Simulation summary

1. TlNbO₃ (thallium niobate) (Fd-3m): r²SCAN ΔHf -2.3 eV per atom
2. Ba₂HgTe₂ (P4/nmm): r²SCAN+rVV10 density ρ 6.18 g/cm³, E_compound − E_competing phases 70 meV/atom, cohesion energy 3.66 eV per atom
3. Al₄Nb₃O₁₄ (P-1): r²SCAN K0 188 GPa
4. Ti4WC4 (I4/m): r²SCAN density ρ 7.00 g/cm³, E_compound − E_competing phases 74 meV/atom, cohesion energy 7.15 eV per atom, DOS(EF) 0.38 per eV per atom
5. Na2ZnSe2 (Ibam), (211) surface: r²SCAN surface energy γ 0.3 J m-2
6. CaMgS₂ (Pmmn): HSE computed minimum vertical gap between the valence and conduction bands 3.84 eV
7. CCuPa (P4₂/mmc), treated as non-magnetic: r²SCAN ΔHf -0.1 eV per atom
8. YOF (yttrium oxyfluoride) (P2₁/c): r²SCAN K0 129 GPa